## BaPtGe (space group P213, No. 198)
DFT (r2SCAN) results
ρ_calc: 8.59 g/cm3
decomposition energy (negative if stable): -177 meV atom⁻¹
E_coh: 4.89 eV atom⁻¹
DOS(EF): 0.21 per eV per atom